{"formula": "MoCaO3", "sg": "P21/c, no. 14", "xc": "r²SCAN+U", "elastic tensor component C11 [GPa]": 359, "elastic tensor component C12 [GPa]": 91.3, "elastic tensor component C13 [GPa]": 98.4, "elastic tensor component C22 [GPa]": 258, "elastic tensor component C23 [GPa]": 161, "elastic tensor component C33 [GPa]": 300}
{"formula": "LaGaSe2", "sg": "Cm", "xc": "r²SCAN+rVV10", "elastic tensor component C46 [GPa]": 1.4}
{"formula": "UKSi2O7", "sg": "P4/mbm, no. 127", "xc": "r²SCAN+U", "elastic tensor component C11 [GPa]": 221, "elastic tensor component C12 [GPa]": 116, "elastic tensor component C13 [GPa]": 37.9, "elastic tensor component C33 [GPa]": 197, "elastic tensor component C44 [GPa]": 31.4, "elastic tensor component C66 [GPa]": 52.2}
{"formula": "ordered TiGe0.75Si0.25", "sg": "P21/m, no. 11", "xc": "r²SCAN", "elastic tensor component C11 [GPa]": 281, "elastic tensor component C12 [GPa]": 78.1, "elastic tensor component C13 [GPa]": 77.0, "elastic tensor component C22 [GPa]": 249, "elastic tensor component C23 [GPa]": 110, "elastic tensor component C33 [GPa]": 212}
{"formula": "AlZnIr2Co2Ti2", "sg": "P-4m2, no. 115", "xc": "r²SCAN", "elastic tensor component C11 [GPa]": 343, "elastic tensor component C12 [GPa]": 95.4, "elastic tensor component C13 [GPa]": 171, "elastic tensor component C33 [GPa]": 266, "elastic tensor component C44 [GPa]": 127, "elastic tensor component C66 [GPa]": 46.6}
{"formula": "Ti3S", "sg": "P42/n", "xc": "r²SCAN", "elastic tensor component C11 [GPa]": 258, "elastic tensor component C12 [GPa]": 98.0, "elastic tensor component C13 [GPa]": 98.7, "elastic tensor component C33 [GPa]": 240, "elastic tensor component C44 [GPa]": 77.6, "elastic tensor component C66 [GPa]": 84.8}
{"formula": "CoTi2S4", "sg": "C2/m", "xc": "r²SCAN", "elastic tensor component C46 [GPa]": -12.5}
{"formula": "La7PBr12", "sg": "R-3", "xc": "r²SCAN+rVV10", "elastic tensor component C15 [GPa]": -2.8}
{"formula": "InAg3F8", "sg": "P1, no. 1", "xc": "r²SCAN", "elastic tensor component C24 [GPa]": 0.0, "elastic tensor component C25 [GPa]": -1.4, "elastic tensor component C26 [GPa]": -1.5, "elastic tensor component C34 [GPa]": -0.8, "elastic tensor component C35 [GPa]": 1.4, "elastic tensor component C36 [GPa]": 1.2}
{"formula": "CsCr(NH3)6(ClO4)2Cl2", "sg": "R-3", "xc": "r²SCAN+U+rVV10", "elastic tensor component C15 [GPa]": 0.0}
{"formula": "In2NbHf3", "sg": "Cmmm, no. 65", "xc": "r²SCAN", "elastic tensor component C11 [GPa]": 176, "elastic tensor component C12 [GPa]": 69.3, "elastic tensor component C13 [GPa]": 110, "elastic tensor component C22 [GPa]": 195, "elastic tensor component C23 [GPa]": 89.7, "elastic tensor component C33 [GPa]": 157}
{"formula": "La2N2Te", "sg": "C2/c, no. 15", "xc": "r²SCAN", "elastic tensor component C44 [GPa]": 46.5, "elastic tensor component C55 [GPa]": 49.1, "elastic tensor component C66 [GPa]": 56.5, "elastic tensor component C15 [GPa]": 5.0, "elastic tensor component C25 [GPa]": -2.1, "elastic tensor component C35 [GPa]": 16.4}
{"formula": "bixbyite-type ferric oxide", "xc": "r²SCAN+U", "elastic tensor component C11 [GPa]": 313, "elastic tensor component C12 [GPa]": 146, "elastic tensor component C44 [GPa]": 83.2}
{"formula": "Cu4MgSc2Y", "sg": "R-3m, no. 166", "xc": "r²SCAN", "elastic tensor component C11 [GPa]": 146, "elastic tensor component C12 [GPa]": 53.2, "elastic tensor component C13 [GPa]": 58.5, "elastic tensor component C33 [GPa]": 85.9, "elastic tensor component C44 [GPa]": 35.3, "elastic tensor component C14 [GPa]": -5.6}
{"formula": "La4AsPSe2", "sg": "P2/m, no. 10", "xc": "r²SCAN+rVV10", "elastic tensor component C11 [GPa]": 131, "elastic tensor component C12 [GPa]": 40.0, "elastic tensor component C13 [GPa]": 57.0, "elastic tensor component C22 [GPa]": 130, "elastic tensor component C23 [GPa]": 56.4, "elastic tensor component C33 [GPa]": 109}
{"formula": "EuKP4O12", "sg": "P21/c, no. 14", "xc": "r²SCAN", "elastic tensor component C46 [GPa]": -16.5}
{"formula": "LiUO5B", "sg": "P21/c, no. 14", "xc": "r²SCAN", "elastic tensor component C11 [GPa]": 74.1, "elastic tensor component C12 [GPa]": 45.5, "elastic tensor component C13 [GPa]": 41.5, "elastic tensor component C22 [GPa]": 121, "elastic tensor component C23 [GPa]": 38.7, "elastic tensor component C33 [GPa]": 219}
{"formula": "Mn5MgSe6", "sg": "C2/m, no. 12", "xc": "r²SCAN", "elastic tensor component C44 [GPa]": 42.6, "elastic tensor component C55 [GPa]": 43.5, "elastic tensor component C66 [GPa]": 41.2, "elastic tensor component C15 [GPa]": -1.8, "elastic tensor component C25 [GPa]": 1.4, "elastic tensor component C35 [GPa]": 0.5}
{"formula": "Ti4IrCu", "sg": "P4/mmm", "xc": "r²SCAN", "elastic tensor component C11 [GPa]": 280, "elastic tensor component C12 [GPa]": 94.9, "elastic tensor component C13 [GPa]": 124, "elastic tensor component C33 [GPa]": 191, "elastic tensor component C44 [GPa]": 100, "elastic tensor component C66 [GPa]": 68.5}
{"formula": "PdIr2Mg6", "sg": "P-3m1, no. 164", "xc": "r²SCAN", "elastic tensor component C11 [GPa]": 174, "elastic tensor component C12 [GPa]": 74.5, "elastic tensor component C13 [GPa]": 40.2, "elastic tensor component C33 [GPa]": 178, "elastic tensor component C44 [GPa]": 38.9, "elastic tensor component C14 [GPa]": -18.3}
{"formula": "La3Rh2Al9", "sg": "Immm", "xc": "r²SCAN", "elastic tensor component C11 [GPa]": 182, "elastic tensor component C12 [GPa]": 61.4, "elastic tensor component C13 [GPa]": 57.1, "elastic tensor component C22 [GPa]": 118, "elastic tensor component C23 [GPa]": 55.4, "elastic tensor component C33 [GPa]": 152}
{"formula": "AgSr2N", "sg": "Cmcm, no. 63", "xc": "r²SCAN", "elastic tensor component C44 [GPa]": 23.8, "elastic tensor component C55 [GPa]": 23.0, "elastic tensor component C66 [GPa]": 21.3}
{"formula": "Sn2Ag2Mg2Ca", "sg": "R-3m, no. 166", "xc": "r²SCAN", "elastic tensor component C11 [GPa]": 117, "elastic tensor component C12 [GPa]": 36.9, "elastic tensor component C13 [GPa]": 20.6, "elastic tensor component C33 [GPa]": 75.8, "elastic tensor component C44 [GPa]": 21.0, "elastic tensor component C14 [GPa]": 13.4}
{"formula": "SrCu6As2", "sg": "P4/mmm", "xc": "r²SCAN", "elastic tensor component C11 [GPa]": 164, "elastic tensor component C12 [GPa]": 11.4, "elastic tensor component C13 [GPa]": 62.8, "elastic tensor component C33 [GPa]": 112, "elastic tensor component C44 [GPa]": 33.5, "elastic tensor component C66 [GPa]": 8.9}
{"formula": "Sc5Te8", "sg": "C2/m, no. 12", "xc": "r²SCAN+rVV10", "elastic tensor component C44 [GPa]": 20.0, "elastic tensor component C55 [GPa]": 23.3, "elastic tensor component C66 [GPa]": 22.7, "elastic tensor component C15 [GPa]": 0.5, "elastic tensor component C25 [GPa]": -5.6, "elastic tensor component C35 [GPa]": 3.4}
{"formula": "Co2Mg3Tb4", "sg": "P2/m, no. 10", "xc": "r²SCAN", "elastic tensor component C46 [GPa]": -3.2}
{"formula": "LaCaSr2Se4", "sg": "P2/m, no. 10", "xc": "r²SCAN+rVV10", "elastic tensor component C11 [GPa]": 96.7, "elastic tensor component C12 [GPa]": 28.5, "elastic tensor component C13 [GPa]": 38.3, "elastic tensor component C22 [GPa]": 98.2, "elastic tensor component C23 [GPa]": 40.3, "elastic tensor component C33 [GPa]": 86.9}
{"formula": "AlGa2Ca", "sg": "Pnma, no. 62", "xc": "r²SCAN", "elastic tensor component C44 [GPa]": 27.8, "elastic tensor component C55 [GPa]": 49.9, "elastic tensor component C66 [GPa]": 43.4}
{"formula": "VInMgO4", "sg": "P41, no. 76", "xc": "r²SCAN+U", "elastic tensor component C16 [GPa]": -1.1}
{"formula": "Ga2Pd5Y", "sg": "I4/mmm, no. 139", "xc": "r²SCAN", "elastic tensor component C11 [GPa]": 208, "elastic tensor component C12 [GPa]": 113, "elastic tensor component C13 [GPa]": 118, "elastic tensor component C33 [GPa]": 203, "elastic tensor component C44 [GPa]": 73.1, "elastic tensor component C66 [GPa]": 62.1}
{"formula": "Ba2SmCu3O7", "sg": "Pmmm", "xc": "r²SCAN", "elastic tensor component C44 [GPa]": 60.3, "elastic tensor component C55 [GPa]": 48.5, "elastic tensor component C66 [GPa]": 91.6}
{"formula": "Sr2OIF", "sg": "Cmme, no. 67", "xc": "r²SCAN+rVV10", "elastic tensor component C44 [GPa]": 8.3, "elastic tensor component C55 [GPa]": 28.6, "elastic tensor component C66 [GPa]": 8.6}